DFT results

## gas-phase reaction HfCl4 + cyclo[NHSiH2NHSiH2] → Hf(cyclo[NSiH2NHSiH2])Cl3 + HCl, second reactant: a molecular model of a silazane ring of two Si; surface modeled: silicon nitride
transition-state theory with Eckart tunneling on r2SCAN-D4//ωB97X-D3(BJ) results
remark: not checked against measurements; a structure keeps a stray imaginary mode
log₁₀ of the second-order rate constant (cm³ molecule⁻¹ s⁻¹) in the infinite-pressure limit at 100 °C: -20.5
log₁₀ of the second-order rate constant (cm³ molecule⁻¹ s⁻¹) in the infinite-pressure limit at 200 °C: -19.3
log₁₀ of the second-order rate constant (cm³ molecule⁻¹ s⁻¹) in the infinite-pressure limit at 300 °C: -18.4
log₁₀ of the second-order rate constant (cm³ molecule⁻¹ s⁻¹) in the infinite-pressure limit at 400 °C: -17.8